DFT results

We ran rev-vdW-DF2 on cubic Sc3GaGe in Pm-3m and found that its longitudinal speed of sound in a polycrystal is 5.348 km/s, its transverse speed of sound in a polycrystal is 3.107 km/s and its elastic Debye temperature is 351.1 K. When cubic GeHfO3 in Pm-3m is calculated with SevenNet-l3i5 (machine-learned potential), the longitudinal speed of sound in a polycrystal is 5.986 km/s, the transverse speed of sound in a polycrystal is 3.036 km/s and the elastic Debye temperature is 423.7 K. When rock-salt CeS (in the LaS lattice) is calculated with MACE-MPA-0 (machine-learned potential), the longitudinal speed of sound in a polycrystal is 4.151 km/s, the transverse speed of sound in a polycrystal is 2.527 km/s and the elastic Debye temperature is 282.8 K. We ran GFN1-xTB (tight binding) on cubic MgCdGa4O8 in F-43m and found that its longitudinal speed of sound in a polycrystal is 4.899 km/s, its transverse speed of sound in a polycrystal is 2.361 km/s and its elastic Debye temperature is 349.2 K. When VFe in Pm-3m is calculated with PET-OMat-S (machine-learned potential), the longitudinal speed of sound in a polycrystal is 6.132 km/s, the transverse speed of sound in a polycrystal is 2.709 km/s and the elastic Debye temperature is 398.6 K. When rock-salt PbS is calculated with PBEsol, the longitudinal speed of sound in a polycrystal is 3.664 km/s, the transverse speed of sound in a polycrystal is 2.060 km/s and the elastic Debye temperature is 231.6 K. Experiment gives it a longitudinal speed of sound of 4080 m/s, or 4.08 km/s (cubic, 298 K), a transverse speed of sound of 1900 m/s, or 1.9 km/s (300 K, ultrasonic pulse-echo) and a Debye temperature of 229 K (from elastic constants). When MgAg2 in Fd-3m is calculated with EAM (force field), the longitudinal speed of sound in a polycrystal is 4.114 km/s, the transverse speed of sound in a polycrystal is 2.007 km/s and the elastic Debye temperature is 249.2 K. We ran MACE-MPA-0 (machine-learned potential) on SrSn3 in Pm-3m and found that its longitudinal speed of sound in a polycrystal is 3.091 km/s, its transverse speed of sound in a polycrystal is 1.725 km/s and its elastic Debye temperature is 186.1 K. We ran PET-OMat-S (machine-learned potential) on cubic perovskite SrHfO3 and found that its longitudinal speed of sound in a polycrystal is 6.305 km/s, its transverse speed of sound in a polycrystal is 3.646 km/s and its elastic Debye temperature is 497.9 K. Measurements on SrHfO3 (orthorhombic perovskite, Pnma) find a longitudinal speed of sound of 6118 m/s (ceramic, 298 K, 91% dense, ultrasonic pulse-echo), a transverse speed of sound of 3531 m/s (ceramic, 298 K, 91% dense, ultrasonic pulse-echo) and a Debye temperature of 490 K (ceramic, from elastic constants, 91% dense, ultrasonic pulse-echo). We ran PET-OMat-S (machine-learned potential) on cubic perovskite CsCaF3 in Pm-3m and found that its longitudinal speed of sound in a polycrystal is 4.576 km/s, its transverse speed of sound in a polycrystal is 2.610 km/s and its elastic Debye temperature is 322.3 K. We ran PBE on monoclinic Al4PAs2Sb in Pm and found that its longitudinal speed of sound in a polycrystal is 5.733 km/s, its transverse speed of sound in a polycrystal is 3.287 km/s and its elastic Debye temperature is 374.8 K. When cubic ordered Ba0.75Ca0.25Br2 in Pm-3m is calculated with PET-MAD-S 1.6+D3(BJ) (machine-learned potential), the longitudinal speed of sound in a polycrystal is 3.143 km/s, the transverse speed of sound in a polycrystal is 1.469 km/s and the elastic Debye temperature is 149.8 K. When rock-salt PbSe in Fm-3m is calculated with PBE, the longitudinal speed of sound in a polycrystal is 3.246 km/s, the transverse speed of sound in a polycrystal is 1.860 km/s and the elastic Debye temperature is 198.1 K. Experiment gives PbSe (Fm-3m) a longitudinal speed of sound of 3220 m/s, or 3.22 km/s (NaCl type), a transverse speed of sound of 1760 m/s (NaCl type) and a Debye temperature of 156 K (0 K). We ran MACE-MPA-0 (machine-learned potential) on cubic LaGa3 in Pm-3m and found that its longitudinal speed of sound in a polycrystal is 4.093 km/s, its transverse speed of sound in a polycrystal is 2.462 km/s and its elastic Debye temperature is 287.9 K. When BeTe2 in Pa-3 is calculated with PBE (remark: doubtful), the longitudinal speed of sound in a polycrystal is 3.777 km/s, the transverse speed of sound in a polycrystal is 2.064 km/s and the elastic Debye temperature is 240.1 K. We ran PET-OMat-S (machine-learned potential) on RbNb2O6 in Fd-3m and found that its longitudinal speed of sound in a polycrystal is 6.375 km/s, its transverse speed of sound in a polycrystal is 3.733 km/s and its elastic Debye temperature is 480.2 K. We ran PET-OMAD-S (machine-learned potential) on cubic K2SeBr6 in Fm-3m and found that its longitudinal speed of sound in a polycrystal is 2.476 km/s, its transverse speed of sound in a polycrystal is 1.343 km/s and its elastic Debye temperature is 142.3 K. When cubic Sc3Zn in Pm-3m is calculated with PET-OMat-S (machine-learned potential), the longitudinal speed of sound in a polycrystal is 4.992 km/s, the transverse speed of sound in a polycrystal is 2.814 km/s and the elastic Debye temperature is 335.4 K. We ran r2SCAN on Rb2SbNbO6 in Fm-3m and found that its longitudinal speed of sound in a polycrystal is 7.600 km/s, its transverse speed of sound in a polycrystal is 4.608 km/s and its elastic Debye temperature is 643.7 K. When CsCl-type IrGa is calculated with PBEsol (remark: doubtful: differences from other cells or methods may come from unequal k-meshes, smearings or other settings), the longitudinal speed of sound in a polycrystal is 4.501 km/s, the transverse speed of sound in a polycrystal is 1.808 km/s and the elastic Debye temperature is 253.8 K. We ran MACE-MPA-0 (machine-learned potential) on CsCl-type CoSi in Pm-3m and found that its longitudinal speed of sound in a polycrystal is 7.092 km/s, its transverse speed of sound in a polycrystal is 3.043 km/s and its elastic Debye temperature is 468.9 K. When CoSi (B20, P213) is measured, the Debye temperature is 625 K (from elastic constants). When B2 ScAg in Pm-3m is calculated with CHGNet 0.3.0 (machine-learned potential), the longitudinal speed of sound in a polycrystal is 3.375 km/s, the transverse speed of sound in a polycrystal is 0.941 km/s and the elastic Debye temperature is 116.9 K. When cubic CdTe is calculated with SevenNet-l3i5 (machine-learned potential), the longitudinal speed of sound in a polycrystal is 3.055 km/s, the transverse speed of sound in a polycrystal is 1.455 km/s and the elastic Debye temperature is 147.1 K. Experimentally, CdTe (F-43m) has a longitudinal speed of sound of 3.4 km/s (zincblende, 300 K), a transverse speed of sound of 1.7 km/s (zincblende, 300 K) and a Debye temperature of 163 K (sphalerite, 0 K). When L12 Ni3Ge in Pm-3m is calculated with MACE-MPA-0 (machine-learned potential), the longitudinal speed of sound in a polycrystal is 5.771 km/s, the transverse speed of sound in a polycrystal is 3.050 km/s and the elastic Debye temperature is 450.6 K.